Formula & Space group & Theory & Electron mass (at 6° from the normal to the bc plane) [m_e] & Electron mass (along b) [m_e] & Electron mass (at 6° from c) [m_e] \\
\hline
K$_{4}$Pb$_{9}$ & P2$_{1}$/m & DFT-r2SCAN & 0.68 & 0.83 & 1.2 \\